Simulation summary

r2SCAN+rVV10 predicts that Cd on As's site in monoclinic As2Se3 (P21/c) (on the 4e site with 3 Se neighbours at a mean 2.42 Å) has a distance between Cd and its nearest neighbor Se in the +3 charge state of 2.65 angstrom, a Cd dopant offset from the lattice site at q = +3 of 2.30 angstrom, a distance between Cd and its nearest neighbor Se in the +1 charge state of 2.63 angstrom, a Cd dopant offset from the lattice site at q = +1 of 1.38 angstrom, a distance between Cd and its nearest neighbor Se in the -1 charge state of 2.61 angstrom and a Cd dopant offset from the lattice site at q = -1 of 0.27 angstrom.